Computed values

DFT (PBEsol) run on orthorhombic GaSeTeTl [#40] finished: energy relative to the Ima2 ordering = -1.808 meV per atom